First-principles data

Q: What does r2SCAN+rVV10 give for Ra5SrO(O2)5 (P4/mmm)?
A: The ρ is 7.64 g cm⁻³, the decomposition energy ΔEd (compound minus competing phases) is 34 meV/atom and the cohesive energy of the solid is 4.58 eV atom⁻¹.

Task: estimate the r2SCAN meta-GGA result for Lu3Au2Al4 (P-62m).
Answer: ρ 9.49 g cm⁻³, decomposition energy ΔEd (compound minus competing phases) 63 meV/atom, cohesive energy of the solid 4.48 eV atom⁻¹ and density of states at the Fermi level 0.42 per eV per atom

In experiments on CdAl2Se4 (I-4), the density is 4.54 g/cm³ (defect chalcopyrite).
Task: estimate the r2SCAN meta-GGA result for defect chalcopyrite cadmium aluminum selenide (I-4).
Answer: ρ 4.39 g cm⁻³, decomposition energy ΔEd (compound minus competing phases) -24 meV/atom and cohesive energy of the solid 3.60 eV atom⁻¹

Task: estimate the r2SCAN meta-GGA result for Na2Ba2(O2)3 (I213).
Answer: ρ 4.55 g cm⁻³ and cohesive energy of the solid 3.95 eV atom⁻¹